Calculated properties

Calculations on CuRbSe [P6₃/mmc, no. 194] with optB86b-vdW yield a density ρ of 4.86 g/cm³ and an E_compound − E_competing phases of 10 meV atom⁻¹.

Calculations on potassium tetrafluoropalladate(II) [C2/m, no. 12] with r2SCAN+rVV10 yield a density ρ of 3.72 g/cm³, an E_compound − E_competing phases of -27 meV atom⁻¹ and a cohesive energy per atom of 3.81 eV atom⁻¹.

Calculations on CoSiTa [Cmcm, no. 63] (NSP calculation) with r²SCAN yield a density ρ of 11.67 g/cm³, a cohesive energy per atom of 6.36 eV atom⁻¹ and a D(EF) of 0.47 per eV per atom.

With r2SCAN+U, we obtain for Co₂Cs₃Fe₂O₈ [P2, no. 3] a density ρ of 4.35 g/cm³ and an E_compound − E_competing phases of 49 meV atom⁻¹.

Calculations on F₆LiNp [Fm3̄m, no. 225] with r²SCAN yield a density ρ of 4.37 g/cm³, an E_compound − E_competing phases of -4 meV atom⁻¹ and a cohesive energy per atom of 4.90 eV atom⁻¹.

With r²SCAN, we obtain for Cr₅ReSi₂ [P4̄m2, no. 115] a density ρ of 8.62 g/cm³, an E_compound − E_competing phases of -1 meV atom⁻¹, a cohesive energy per atom of 4.46 eV atom⁻¹ and a D(EF) of 0.59 per eV per atom.

Calculations on AsEuHRh [P4/nmm, no. 129] with r²SCAN yield a density ρ of 8.32 g/cm³, an E_compound − E_competing phases of -41 meV atom⁻¹, a cohesive energy per atom of 4.13 eV atom⁻¹ and a D(EF) of 0.45 per eV per atom.

With r²SCAN, we obtain for GaGeLa [P3̄m1, no. 164] a density ρ of 6.56 g/cm³, an E_compound − E_competing phases of 5 meV atom⁻¹, a cohesive energy per atom of 4.40 eV atom⁻¹ and a D(EF) of 0.22 per eV per atom.

Calculations on potassium nickel trichloride [P6₃/mmc, no. 194] with GGA-PBE yield a density ρ of 2.75 g/cm³ and a cohesive energy per atom of 3.19 eV atom⁻¹.

With r²SCAN, we obtain for EuRu2Ge2 [Fddd] a density ρ of 8.34 g/cm³, an E_compound − E_competing phases of 40 meV atom⁻¹, a cohesive energy per atom of 5.07 eV atom⁻¹ and a D(EF) of 0.49 per eV per atom.

With GGA-PBE, we obtain for Cs₂HfTe₃ [C2/c, no. 15] (NSP calculation) a density ρ of 4.90 g/cm³ and a cohesive energy per atom of 3.55 eV atom⁻¹.

With r2SCAN+U, we obtain for ZnVO3 [Cmcm] a density ρ of 3.92 g/cm³.

With r2SCAN+rVV10, we obtain for cesium tungstate [Fddd, no. 70] a density ρ of 5.02 g/cm³ and a cohesive energy per atom of 5.43 eV atom⁻¹.

With r²SCAN, we obtain for Rb2GeH6 [Fm-3m] a density ρ of 3.01 g/cm³ and a cohesive energy per atom of 2.25 eV atom⁻¹.

Calculations on PtBrCl [Pmn21] with r2SCAN+rVV10 yield a density ρ of 7.05 g/cm³, an E_compound − E_competing phases of 68 meV atom⁻¹ and a cohesive energy per atom of 3.35 eV atom⁻¹.

Calculations on Ba₂Cl₆Zn [P2₁/c, no. 14] with r2SCAN+rVV10 yield a density ρ of 3.78 g/cm³, an E_compound − E_competing phases of 14 meV atom⁻¹ and a cohesive energy per atom of 4.04 eV atom⁻¹.

Calculations on Mn4SnTe5 [C2221] with r2SCAN+rVV10 yield a density ρ of 6.25 g/cm³ and a cohesive energy per atom of 3.42 eV atom⁻¹.

With r2SCAN+rVV10, we obtain for PbFCl-type strontium fluorobromide a density ρ of 4.81 g/cm³, an E_compound − E_competing phases of -76 meV atom⁻¹ and a cohesive energy per atom of 4.87 eV atom⁻¹.

Calculations on thallium calcium bromide [Cmcm, no. 63] with r2SCAN+rVV10 yield a density ρ of 5.07 g/cm³, an E_compound − E_competing phases of -22 meV atom⁻¹ and a cohesive energy per atom of 3.59 eV atom⁻¹.

Calculations on Pb₃Sr [P6₃/mmc, no. 194] with LDA yield a density ρ of 9.97 g/cm³ and a D(EF) of 0.57 per eV per atom.

With GGA-PBE, we obtain for MgBe5N4 [P63mc] a density ρ of 2.83 g/cm³, an E_compound − E_competing phases of 58 meV atom⁻¹ and a cohesive energy per atom of 5.11 eV atom⁻¹.

Calculations on Br₆Cs₂Po [Fm3̄m, no. 225] with r2SCAN+rVV10 yield a density ρ of 4.83 g/cm³, an E_compound − E_competing phases of -129 meV atom⁻¹ and a cohesive energy per atom of 2.76 eV atom⁻¹. In the lab, Br6Cs2Po (Fm-3m) shows a density of 4.75 g/cm³ (face-centered cubic).

Calculations on H₂NaPdRb [Cmcm, no. 63] with r²SCAN yield a density ρ of 3.75 g/cm³, an E_compound − E_competing phases of 35 meV atom⁻¹ and a cohesive energy per atom of 2.39 eV atom⁻¹.

With r²SCAN, we obtain for GaNaO₆Ti₂ [Amm2, no. 38] a density ρ of 3.90 g/cm³, an E_compound − E_competing phases of 50 meV atom⁻¹ and a cohesive energy per atom of 5.82 eV atom⁻¹.

Calculations on IrRhSi₂Y [P4/nmm, no. 129] with r²SCAN yield a density ρ of 8.95 g/cm³, an E_compound − E_competing phases of 7 meV atom⁻¹, a cohesive energy per atom of 6.39 eV atom⁻¹ and a D(EF) of 0.40 per eV per atom.

Calculations on C₂Ta₂V [R3̄m, no. 166] with r²SCAN yield a density ρ of 12.22 g/cm³, an E_compound − E_competing phases of 65 meV atom⁻¹, a cohesive energy per atom of 7.79 eV atom⁻¹ and a D(EF) of 0.32 per eV per atom.

Calculations on magnesium hydroxide [Pmc2₁, no. 26] with r2SCAN+rVV10 yield a density ρ of 2.42 g/cm³, an E_compound − E_competing phases of 48 meV atom⁻¹ and a cohesive energy per atom of 4.30 eV atom⁻¹. Measurements on Mg(OH)2 (P-3m1) find a cohesive energy of 2005.9 kJ/mol (298 K). Measurements on Mg(OH)2 (brucite, P-3m1) find a density of 2360 kg/m³ (288 K).

With r2SCAN+rVV10, we obtain for bismuth tungstate [Aea2, no. 41] a density ρ of 9.45 g/cm³ and a cohesive energy per atom of 5.30 eV atom⁻¹. In the lab, Bi2WO6 (Pca21) shows a density of 9.5 g/cm³.

With r²SCAN, we obtain for CoGeZn [Imm2, no. 44] a density ρ of 7.84 g/cm³, an E_compound − E_competing phases of 37 meV atom⁻¹, a cohesive energy per atom of 3.40 eV atom⁻¹ and a D(EF) of 0.39 per eV per atom.

With r2SCAN+U, we obtain for F₂₂HgMo₄Na₁₁ [P1̄, no. 2] a density ρ of 3.82 g/cm³.

Calculations on BeLi₄N₂ [R3̄m, no. 166] with r²SCAN yield a density ρ of 1.66 g/cm³, an E_compound − E_competing phases of -14 meV atom⁻¹ and a cohesive energy per atom of 3.51 eV atom⁻¹.

With r2SCAN+U, we obtain for KO₄PbV [P3̄m1, no. 164] (NSP calculation) a density ρ of 5.26 g/cm³.